## In₃Ge (Fm3̄m, No. 225)
DFT (PBEsol) results
mean carrier speed at the Fermi energy: 12.07 10⁵ m/s

## PtP₂SnSe₆ (C2, No. 5), +0.5% uniaxial strain along [001]
r2SCAN+rVV10 results
CBM effective mass: 0.55 m0

## Co₃CrNb₂ (P6₃/mmc, No. 194)
PET-OMat-S (machine-learned potential) results
lowest zone-centre optic mode frequency (negative when imaginary): 92.61 1/cm

## NbHf₂AlO₈ (I4̄, No. 82)
TPSS results
CBM effective mass: 1.47 m0

## AlHf₄ScN₂ (P6̄m2, No. 187)
MACE-MPA-0 (machine-learned potential) results
mean atomic volume: 16.5 Å³ per atom

## Mo₂WTaC₄ (P6̄m2, No. 187)
SevenNet-l3i5 (machine-learned potential) results
mean atomic volume: 12.5 Å³ per atom

## WSeTe, two-dimensional crystal, +1% biaxial strain in its plane
MS2 results
remark: doubtful
ionization potential: 4.79 eV

## ordered Mg₀.₅Zn₀.₅O (P3m1, No. 156), +1.6% biaxial strain in the (0001) plane
r2SCAN+rVV10 results
mean atomic volume: 11.8 Å³ per atom